Simulation summary

RaAs8 [P-1] / HSE06 / calculated band gap 0.99 eV
Rb2AgTaS4 [Fddd] / HSEsol / calculated band gap 3.47 eV
HgBeTe2 [I-42d] / HSE06 / calculated band gap 1.89 eV
kesterite Cu2MgSnSe4 / r²SCANh / calculated band gap 0.94 eV